Calculated properties

Calculations on the (311) surface of ThS2 (Fm-3m) (11.9 Å film) with HSE06 hybrid DFT yield a valence band maximum below the vacuum level of 6.03 eV.